Computed values

| compound | symmetry | functional | remark | result | lab value |
|---|---|---|---|---|---|
| Sn5O6 | P2_1/c, no. 14 | r2SCAN+rVV10 | - | lattice thermal conductivity along a at 300 K by the Boltzmann equation in r2SCAN 1.50 W/(m K); lattice thermal conductivity along b at 300 K by the Boltzmann equation in r2SCAN 4.84 W/(m K); lattice thermal conductivity along c at 300 K by the Boltzmann equation in r2SCAN 6.38 W/(m K); free path beyond which half of the heat is carried at 300 K by the Boltzmann equation in r2SCAN 43.9 nm; mean lattice thermal conductivity with one isotope of each element at 300 K by the Boltzmann equation in r2SCAN 4.30 W/(m K); share of the heat-carrying phonons' scattering that is by four-phonon collisions at 300 K by the Boltzmann equation in r2SCAN 8.8 % | - |
| (21-30) hexagonal close-packed V surface | - | r²SCAN | perhaps lowered by a distortion | surface energy 1.89 J/m2 | V (bcc, Im-3m): mean surface energy = 2.5 J/m² |